[r2SCAN+rVV10] monoclinic Ce2HfP6Sr3 (C2/m, no. 12): mean Bader basin volume (Sr) = 19.1 Å³, mean Bader basin volume (Ce) = 19.6 Å³, mean Bader basin volume (Hf) = 14.3 Å³, mean Bader basin volume (P) = 31.7 Å³
[r2SCAN meta-GGA] cubic PdPtZnZr (F-43m, no. 216): mean Bader basin volume (Zr) = 12.4 Å³, mean Bader basin volume (Pd) = 18.4 Å³, mean Bader basin volume (Pt) = 22.2 Å³, mean Bader basin volume (Zn) = 12.5 Å³
[r2SCAN+rVV10] orthorhombic K2Pa2S5 (Cmce, no. 64): mean Bader basin volume (K) = 20.8 Å³, mean Bader basin volume (Pa) = 19.0 Å³, mean Bader basin volume (S) = 28.2 Å³
[r2SCAN+rVV10] tetragonal BiSrY (I4/mmm, no. 139): mean Bader basin volume (Sr) = 22.9 Å³, mean Bader basin volume (Y) = 26.0 Å³, mean Bader basin volume (Bi) = 54.8 Å³
[r2SCAN meta-GGA] orthorhombic GaRh6Zn5 (Cmmm, no. 65): mean Bader basin volume (Rh) = 16.2 Å³, mean Bader basin volume (Zn) = 10.4 Å³, mean Bader basin volume (Ga) = 10.7 Å³
[r2SCAN+rVV10] tetragonal BaSe2 (I4_1/amd, no. 141): mean Bader basin volume (Ba) = 28.3 Å³, mean Bader basin volume (Se) = 35.1 Å³
[r2SCAN meta-GGA] orthorhombic Ga2Rh5Sb (Pbam, no. 55): mean Bader basin volume (Rh) = 16.0 Å³, mean Bader basin volume (Ga) = 11.4 Å³, mean Bader basin volume (Sb) = 14.8 Å³
[r2SCAN meta-GGA] orthorhombic Al5LaRh2 (Immm, no. 71): mean Bader basin volume (La) = 22.8 Å³, mean Bader basin volume (Rh) = 34.6 Å³, mean Bader basin volume (Al) = 10.8 Å³
[r2SCAN meta-GGA] La6Mg23Te (Fm-3m): mean Bader basin volume (La) = 29.9 Å³, mean Bader basin volume (Mg) = 24.9 Å³, mean Bader basin volume (Te) = 40.8 Å³
[r2SCAN meta-GGA] orthorhombic IrNi2Pd (Pmmm, no. 47): mean Bader basin volume (Ni) = 10.1 Å³, mean Bader basin volume (Ir) = 15.8 Å³, mean Bader basin volume (Pd) = 14.8 Å³
[r2SCAN+rVV10] Na4BaSb2 (R-3m): mean Bader basin volume (Na) = 11.7 Å³, mean Bader basin volume (Ba) = 32.0 Å³, mean Bader basin volume (Sb) = 69.4 Å³
[r2SCAN meta-GGA] orthorhombic BaCa2Ga4 (Immm, no. 71): mean Bader basin volume (Ba) = 27.8 Å³, mean Bader basin volume (Ca) = 17.2 Å³, mean Bader basin volume (Ga) = 32.9 Å³
[r2SCAN meta-GGA] monoclinic GaNi6Sc2 (C2/m, no. 12): mean Bader basin volume (Sc) = 10.7 Å³, mean Bader basin volume (Ni) = 13.9 Å³, mean Bader basin volume (Ga) = 14.0 Å³
[r2SCAN meta-GGA] Bi2PdZrO6 (C2): mean Bader basin volume (Bi) = 18.3 Å³, mean Bader basin volume (Pd) = 16.3 Å³, mean Bader basin volume (Zr) = 10.2 Å³, mean Bader basin volume (O) = 13.1 Å³
[r2SCAN meta-GGA] tetragonal CoIr8 (I4/mmm, no. 139): mean Bader basin volume (Co) = 9.5 Å³, mean Bader basin volume (Ir) = 14.5 Å³
[r2SCAN meta-GGA] rhombohedral Au2CuMg4 (R-3m, no. 166): mean Bader basin volume (Mg) = 6.5 Å³, mean Bader basin volume (Cu) = 20.7 Å³, mean Bader basin volume (Au) = 41.1 Å³